First-principles data

Within r2SCAN+rVV10, the reaction Mo(PhEt)2 → Mo(PhEt)* + PhEt* (Mo(PhEt)2 = bis(ethylbenzene)molybdenum) at a full inhibitor layer of trimethoxy(propyl)silane (bound by Si(nPr)(OMe)3 → SiC5H13O2* + CH3O*; 1.7 per nm²), less one molecule per cell, on bare TiN(100) (1.78 nm² cell) (remark: a spectator ligand has slipped on or left its metal; an unconfirmed saddle; its electronic state is in doubt) is found to have a reacting Mo-C distance at the transition state (shortest of 6) of 2.23 Å, a reacting Mo-C distance at the transition state (longest of 6) of 2.86 Å, a reacting Mo-N distance at the transition state of 2.39 Å and a reacting C-Ti distance at the transition state of 2.69 Å.

The reaction Mo(cht)(CO)3 → Mo(cht)(CO)2* + CO* (Mo(cht)(CO)3 = tricarbonyl(cycloheptatriene)molybdenum) at a full inhibitor layer of 3-hexyne (bound by hexyne → C6H9* + ½ H2; 3.4 per nm²) on bare (110) face of tungsten (1.48 nm² of surface per supercell) was studied in r2SCAN+rVV10 (remark: an unconfirmed saddle), where its reacting Mo-C distance at the transition state equals 3.19 Å and its reacting C-W distance at the transition state equals 6.26 Å.